## W4Se5S3 (Cm), bismuth incorporated on the sulfur sublattice (site 1 of 3), 1 in 6
PBE0 results
computed largest eigenvalue gap in the neighborhood of the Fermi level: 0.929 eV
computed highest occupied to lowest unoccupied eigenvalue gap: 0.000 eV

## HfTi3N4 (C2/m)
DFT-PBEsol results
minimum distance between any two atoms: 2.067 angstrom